Simulation summary

With r²SCAN+rVV10, we obtain for SiH$_3$(NiPr$_2$) on hydroxyl-covered wurtzite ZnO(0001), bridging OH density 5.6 nm⁻² (associative (non-dissociative) adsorption at 0.92 nm⁻²) (remark: the slab has an unscreened polarization field; at best metastable, as a reacted form is lower in r2SCAN+rVV10; a bond of the surface opens) a deformation energy of the surface of 1.74 eV, a deformation energy of the adsorbate of 2.92 eV, an interaction energy of the deformed adsorbate and surface of -6.14 eV and a nonlocal dispersion term of the adsorption energy of -0.46 eV.
With r²SCAN+rVV10, we obtain for GeH$_4$ adsorbate on Si(111) with a complete Si–Cl termination layer (associative (non-dissociative) adsorption at 0.87 nm⁻²) a deformation energy of the surface of 0.00 eV, a deformation energy of the adsorbate of 0.00 eV, an interaction energy of the deformed adsorbate and surface of -0.14 eV, a nonlocal dispersion term of the adsorption energy of -0.10 eV, a zero-point energy change on adsorption of 0.02 eV and a highest harmonic wavenumber of the adsorbate of 2171 cm-1.
With r²SCAN+rVV10, we obtain for MgCp2 adsorbed on bare TiN(100) (associative (non-dissociative) adsorption at 0.86 nm⁻²) (remark: partly dissociated, with a bond stretched by over 18%) a deformation energy of the surface of 0.31 eV, a deformation energy of the adsorbate of 2.02 eV, an interaction energy of the deformed adsorbate and surface of -3.37 eV and a nonlocal dispersion term of the adsorption energy of -0.79 eV.
Calculations on SiH(NMe2)3 adsorbed on a free monolayer of WS2 (coverage 0.72 per nm², intact) with r²SCAN+rVV10 yield a deformation energy of the surface of 0.00 eV, a deformation energy of the adsorbate of 0.02 eV, an interaction energy of the deformed adsorbate and surface of -0.60 eV and a nonlocal dispersion term of the adsorption energy of -0.49 eV.